Ti at the symmetric [11̄00] tilt grain boundary with (112̄2) boundary plane in hcp Ru, area per solute atom of 0.95 nm²; PBEsol (remark: only its sign in r2SCAN was checked against measurements); Rice-Wang strengthening energy per solute atom (positive = strengthening, negative = embrittling), solute left at its as-cleaved site -0.29 eV
WF₂Cl + Cl channel of gas-phase WF₂Cl₂ dissociation; CCSD(T)//ωB97X-D3(BJ) (remark: not checked against measurements); BDE at 0 K 3.62 eV
non-crystalline Ga-Zn oxide of metal composition Ga:Zn = 5:1, H atom (neighbours Ga at 1.56 Å (which has 3 O), Ga at 1.84 Å (3 O); nearest O at 2.49 and 2.69 Å) at an O vacancy holding two H (charge +2; as one H on metal and a hydroxyl; the missing O was bonded to 3 Ga; nearest metals Ga at 1.8 Å, Ga at 1.9 Å, Ga at 2.2 Å, Ga at 3.4 Å and Ga at 3.7 Å); r2SCAN (remark: such values missed their lab check, which had only other elements; a learned potential made the glass); nuclear quadrupole coupling constant C_Q of ²H 0.103 MHz; ηQ 0.04
interstitial hydrogen in amorphous indium gallium zinc oxide (In:Ga:Zn = 1:1:2), charge +1, hydroxyl O bonded to Zn at 2.05 and 2.06 Å and In at 2.37 Å, next O at 2.81 Å from H; r2SCAN (remark: a learned potential made the glass; this method's wavenumbers just missed their lab check); harmonic ν(O-H) 3750 cm^-1; r(O–H) 0.966 Å; Bader net charge on hydrogen 0.57 e
alpha-quartz SiO2 [P3221], Hg on Si's site, net spin 1 μB at charge +1 and 0 μB at charge 0; r2SCAN (remark: it has rearranged away from the named sites; the same atoms are lower as another defect); configuration-coordinate difference ΔQ between the q = +1 and q = 0 equilibrium geometries 1.85 amu^½ Å; largest atomic displacement between the +1 and 0 charge states 0.15 Å
an isolated pair of neutral Mn and Nb atoms, lowest electronic state found, relative to the separate atoms; scalar-relativistic Hartree-Fock (remark: not checked against measurements); potential energy of interaction with the atoms 0.25 Å apart 10475.0 eV; potential energy of interaction with the atoms 0.3 Å apart 6905.8 eV; potential energy of interaction with the atoms 0.35 Å apart 4595.2 eV; potential energy of interaction with the atoms 0.4 Å apart 3199.1 eV; potential energy of interaction with the atoms 0.45 Å apart 2298.7 eV; potential energy of interaction with the atoms 0.5 Å apart 1681.4 eV
erbium-doped wurtzite AlN (25% of cation sites), zero stress, single Al₃₆Er₁₂N₄₈ SQS, monodomain state; LDA (remark: the same calculation in r2SCAN+rVV10 missed its lab check); piezoelectric tensor component d33 14.5 pm/V; piezoelectric tensor component d31 -6.1 pm/V; piezoelectric tensor component d15 -4.5 pm/V; piezoelectric strain coefficient d33,f of a laterally clamped film, along c 8.38 pm/V
SrTiO3 [Pm-3m], cubic perovskite structure, in shear on (110) along [001], other stresses relaxed; PBEsol (remark: the same calculation in r2SCAN missed its lab check; in r2SCAN the structure is unstable, or nearly so, even before it's strained; another distortion may set in much earlier; earlier instabilities weren't tested); theoretical strength in shear τth (first local maximum of the Cauchy stress) 38.5 GPa